Simulation summary

formula  symmetry  method  remark  transverse speed of sound in a polycrystal [km/s]  elastic Debye temperature [K]
LaZnCd  P63/mmc  GGA-PBEsol  -  1.945  225.5
Pt8AgAu  P2/m  EAM (force field)  -  1.581  214.2
ScGa5N6  Cm  PET-OMAD-S (machine-learned potential)  -  3.768  549.7
KRbBi2S4 (potassium rubidium bismuth sulfide)  C2, monoclinic  GGA-PBEsol  -  1.487  157.4
KReCl6 (potassium rhenium chloride)  R-3, rhombohedral  GGA-PBEsol  -  1.156  131.0
PtRhCu10 intermetallic  C2/m, monoclinic  SevenNet-l3i5 (machine-learned potential)  -  2.081  301.7
Ca2MgVO4 (calcium magnesium vanadium oxide)  Cmmm, orthorhombic  PET-OMat-S (machine-learned potential)  not the ground state  4.651  665.2
HfZrTa2N2  Imma  PET-OMat-S (machine-learned potential)  -  2.829  386.3
Fe2AlGa3O8 (iron aluminum gallium oxide)  R-3m, rhombohedral  GGA-PBEsol  not the ground state  3.556  546.7
As4Cd4CsK2Rb  C2/m, monoclinic  PET-OMAD-S (machine-learned potential)  -  1.940  203.5
Mn3Pb  P63/mmc  HSE  -  1.970  241.1
Mn3FeNi2Al6 intermetallic  Cmmm, orthorhombic  r²SCAN  doubtful  3.990  563.8
Al3GaN2P2  Cmm2, orthorhombic  GGA-PBEsol  -  4.278  576.7
Pd5PtAg2 intermetallic  P2/m, monoclinic  EAM (force field)  -  1.901  257.6
Ir4CuPd5 intermetallic  P2/m, monoclinic  PET-MAD-S 1.6 (machine-learned potential)  -  2.378  326.3
NiSc intermetallic  Cmcm, orthorhombic  HSE  -  2.732  359.6